DFT results

## Ti-Al-Pt compound Ti₂Al₃Pt₃ (space group R3̄m, rhombohedral), 1:1 superlattice
PBEsol results
elastic Debye temperature: 379.2 K

## Fe-Co-Pt compound FeCoPt₂ (space group Pmm2, orthorhombic)
PET-OMat-S (machine-learned potential) results
elastic Debye temperature: 357.2 K

## Pt2Mo-type MoNi2 (space group Immm)
HSE06 results
elastic Debye temperature: 483.7 K

## Cd₃Mg₃SSeTe₄ (space group Cm, monoclinic), 1:1 superlattice
PET-OMat-S (machine-learned potential) results
elastic Debye temperature: 187.5 K